DFT results

Mg2PtGe (P63/mmc)
functional: r²SCAN+rVV10
enthalpy of formation: -0.38 eV atom⁻¹

CrVO(PO4) (Imma)
functional: r²SCAN+rVV10
enthalpy of formation: -2.47 eV atom⁻¹

KNiTe (P4/nmm)
functional: r²SCAN+rVV10
enthalpy of formation: -0.46 eV atom⁻¹

Ba2IrH5 (P4/nmm)
functional: PBE
enthalpy of formation: -0.56 eV atom⁻¹

olivine manganese orthogermanate
functional: r²SCAN+U
enthalpy of formation: -2.01 eV atom⁻¹

VFeB (P-62m), non-spin-polarized
functional: PBE
enthalpy of formation: -0.57 eV atom⁻¹

Ca4SbAsO (P4/nmm)
functional: r²SCAN+rVV10
enthalpy of formation: -1.93 eV atom⁻¹

Ca2ZnP2 (Cmc21)
functional: r2SCAN
enthalpy of formation: -1.16 eV atom⁻¹